oxygen vacancy (V_O) close to the interface between amorphous Al₂O₃ and amorphous SiO₂, distance from interface 1 into the amorphous SiO₂: 0.5 Å; HSE06 (remark: one site in one model; a metastable level; the defect moves or rebonds away from this site; this method missed its lab check); (-1/-2) charge transition level above the VBM of amorphous Al₂O₃ 4.18 eV